Computed values

KAuCl4 (P21/c), neutral K interstitial, 24-atom cell, from the pure elements
functional: DFT (PBEsol)
defect formation enthalpy ΔH_f: -2.44 eV

Hf2Bi3Sb3 (Cm)
functional: HSE06 hybrid DFT
polycrystalline transverse sound velocity: 1.950 km s⁻¹
Debye temperature derived from elastic moduli: 217.8 K

Pt2NiAg (R-3m), (11-20)-oriented surface, 8.2-Å-thick slab
functional: r2SCAN+rVV10
magnetic moment per atom: 0.45 Bohr magnetons per atom

Sc3S2 (R-3m), (11-20)-oriented surface, 5.3-Å-thick slab
functional: HSE06 hybrid DFT
density of states within about 0.2 eV of the Fermi energy: 0.705 states/eV per atom

CaLaYAg (P4mm), (110) surface, 12.8 Å film
functional: optB88-vdW
E_vac − E_F: 3.03 eV

AuSnSb (R3)
functional: r2SCAN meta-GGA
formation energy per atom: 0.00 eV/atom

HfSbTe (Immm)
functional: r2SCAN+rVV10
density of states within about 0.2 eV of the Fermi energy: 0.170 states/eV per atom

GaAl3P2As2 (P3m1), (11-20)-oriented surface, 7.9-Å-thick slab
functional: HSE06 hybrid DFT
calculated energy band gap: 2.41 eV

PtNi8 (I4/mmm), (100) surface, 7.5 Å film
functional: DFT (PBEsol)
density of states within about 0.2 eV of the Fermi energy: 1.669 states/eV per atom
spin polarization near the Fermi level: -79.91 %
highest spin moment of any atom: 0.820 μ_B

Zr3N2 (R-3c), (0001)-oriented surface, 10.4-Å-thick slab
functional: r2SCAN+rVV10
E_vac − E_F: 4.58 eV

SrMnP (P4/nmm), neutral P_{Mn}, 24-atom supercell
functional: DFT (PBEsol)
remark: doubtful
average outward breathing displacement of the defect's nearest neighbours: 0.275 Å
maximum change in position of a host atom: 0.299 Å

CaAuInGa (C2/m), (100)-oriented surface, 10.4-Å-thick slab
functional: HSEsol+SOC
E_vac − E_F: 3.22 eV

Sr5Ag2Zn (Fmmm)
functional: DFT (PBEsol)
density of states within about 0.4 eV of the Fermi energy: 0.798 states/eV per atom

Y3GeTe2 (C2/m), (010)-oriented surface, 12.7-Å-thick slab
functional: r2SCAN meta-GGA
E_vac − E_F: 3.35 eV

Sc6PtCu5 (Cmmm), (010)-oriented surface, 20.5-Å-thick slab
functional: WC
density of states within about 0.2 eV of the Fermi energy: 0.772 states/eV per atom

Ir2Rh3NiPt (P-1)
functional: r2SCAN meta-GGA
atomic volume: 13.7 Å³/atom

AgAl6 (I4/mmm), (001)-oriented surface, 13.7-Å-thick slab
functional: DFT-LDA
density of states within about 0.2 eV of the Fermi energy: 0.434 states/eV per atom

HfPtSe3Te (C2/m), 2D sheet, 2L
functional: rev-vdW-DF2
density of states within about 0.2 eV of the Fermi energy: 0.277 states/eV per atom

Sc5Rh4Sn (P4/mmm), (110)-oriented surface, 6.7-Å-thick slab
functional: HSE06 hybrid DFT
density of states within about 0.2 eV of the Fermi energy: 0.482 states/eV per atom

Tl2PtCl4Br2 (I4/mmm), (101)-oriented surface, 11.4-Å-thick slab
functional: HISS
remark: doubtful: it includes the strain energy of another functional's geometry
surface energy: 0.05 J m-2

CrMn2Ni (Fm-3m)
functional: rMS-RPBEl
remark: doubtful
density of states within about 0.2 eV of the Fermi energy: 0.990 states/eV per atom
⟨v_F⟩: 2.425 10⁵ m/s
spin polarization near the Fermi level: -7.24 %
highest spin moment of any atom: 3.116 μ_B

VRu5 (P1)
functional: optB88-vdW
density of states within about 0.4 eV of the Fermi energy: 0.949 states/eV per atom

Mg2NiAg (P4/mmm), Au_{Ag}, 1 of 8 replaced
functional: PBEsol+DMFT
largest long-lived d-shell local moment in the paramagnetic state: 0.080 μ_B
largest instantaneous d-shell moment m_inst: 0.850 μ_B

Mn2Sb2O7 (Fd-3m), F substituting for O (4-fold site), 1 in 28
functional: r2SCAN+rVV10
remark: not the ground state; doubtful: it includes the strain energy of another functional's geometry
energy of substitution: -0.95 eV